Task: estimate the ωB97M-V//ωB97X-D3(BJ) result for gas-phase elimination of atomic iodine from CHBrI⁺ yielding CHBr⁺ (remark: not checked against measurements).
Answer: dissociation energy at 0 K 3.36 eV

Task: estimate the ωB97M-V//ωB97X-D3(BJ) result for the gas-phase dissociation SnMe3(OCH2CF3)⁺ → SnMe2(OCH2CF3)⁺ + CH3 (remark: not checked against measurements).
Answer: dissociation energy at 0 K 0.62 eV

Task: estimate the ωB97M-V//ωB97X-D3(BJ) result for the gas-phase dissociation LaMeCl2⁻ → LaMeCl + Cl⁻ (remark: not checked against measurements).
Answer: dissociation energy at 0 K 2.87 eV

Q: What does ωB97M-V//ωB97X-D3(BJ) give for formation of the H⁺ fragment ion from gaseous SnH2(AsH3)⁺ by neutral loss of SnH(AsH3) (remark: not checked against measurements)?
A: The dissociation energy at 0 K is 8.65 eV.